DFT results

AgCu(11-20) slab (P3m1), d_slab = 8.2 Å
functional: DFT (PBEsol)
E_vac − E_F: 4.3 eV

CuZn(10-10) slab (R-3m), d_slab = 5.3 Å
functional: DFT (PBEsol)
E_vac − E_F: 4.4 eV